- As at the Cu(111)/β-Si$_{3}$N$_{4}$(0001) coincidence interface, solute on the most open Cu site, one per 0.50 nm², 9:1 cell match, 0° rotation, Si$_{3}$N$_{4}$ strain -0.3% and -0.3%: DFT-r2SCAN (remark: not checked against measurements; an idealized interface, with no sites tried inside the Si3N4) dopant or impurity segregation energy, bulk Cu substitutional site as zero (negative if trapped) -0.56 eV
- bixbyite indium sesquioxide in Ia$\bar{3}$, #206, Zn$_{\mathrm{In}}$ defect, C2-symmetric In site, charge +3, 2 unpaired electrons, free-carrier scattering excluded, 1×10²⁰ defects cm⁻³: r²SCAN + T-matrix and Boltzmann transport (remark: this method missed its lab check on dopants that give free carriers; the defect's scattering is probably a little low; leaves out scattering by the defect's spin or reorientation; rough, as an atom is too loosely held to be harmonic; sensitive to a small gap between the defect's levels) lattice thermal conductivity κ$_{L}$ at 300 K including only the force-constant perturbation of the defect 7.99 W m-1 K-1
- cadmium(II) telluride, As$_{\mathrm{Te}}$ defect, charge -1, atom: Te with 4 Cd at 2.82 to 2.89 Å, 4.6 Å from the defect: HSE06 ΔSCF on r²SCAN geometries (remark: such values missed their lab check, which had only other elements) Te 3d XPS chemical shift relative to the defect-free host -0.31 eV
- Si(100)-(2×1), with one H on each dimer atom, O atom (in Cl2OV; bonded to V) of the adsorbed product of the step Si-H* + VOCl3 → Si-VOCl2* + HCl, coverage 0.85 per nm²: r²SCAN on r²SCAN+rVV10 geometries (remark: the product may have lower forms) net Bader charge of the oxygen atom in the ground state -0.75 e
- hydroxyl-terminated α-Al$_{2}$O$_{3}$(0001) at a bridging OH coverage of 15.3 nm⁻², C atom (in C2H6Al; bonded to 3 H and Al; one of 2 alike) of the adsorbed product of the step O-H* + AlMe3 → O-AlMe2* + CH4, coverage 0.73 × 10¹⁴ cm⁻²: r²SCAN ΔSCF on r²SCAN+rVV10 geometries (remark: not checked against measurements; the product may have lower forms) C 1s core-electron binding energy shift (ΔCEBE) relative to C attached to 3 H and Al in an isolated Al(CH3)3 molecule -1.98 eV, initial-state term of the carbon 1s core-level shift (CLS), taking carbon bonded to 3 H and Al in an isolated Al(CH₃)₃ molecule as zero -1.10 eV
- the reaction Rh(acac)(cod)* → Rh(cod)* + acac* on Rh(111) precovered with 4.5 C2H5 per nm², 1.57 nm² cell, acac: acetylacetonate, cod: 1,5-cyclooctadiene: RPBE//rev-vdW-DF2 (remark: the barrier may be too high, as the path starts above the reactants' lowest state; the reactant is unbound in this method, so this means little) reaction barrier measured from the adsorbed reactant 4.11 eV
- GeO$_{2}$ glass, reaction Ge-O + NH3 → Ge-NH2 + H-O of one molecule with one Ge-O bond, one bond chosen as representative, 1.77 Å long, coordination 4 O at the attacked Ge and 2 Ge at the leaving O, angle at that O 113°: r²SCAN on r²SCAN+rVV10 geometries (remark: barely checked against measurements; a learned potential made the glass; other bonds change too; probably about 0.2 eV too low, to judge by coupled cluster on molecules; the attacked bond doesn't fully break) TS energy (relative to the isolated molecule and bare glass) 1.18 eV
- 3-atom Ta nanocluster on a bare rutile TiO$_{2}$(110) support: r²SCAN+rVV10 (remark: depends on the slab's thickness; this method missed its lab check; reactions weren't searched for, so a lower one may exist) energy of the surface-bond-breaking configuration relative to the lowest-energy intact configuration -1.72 eV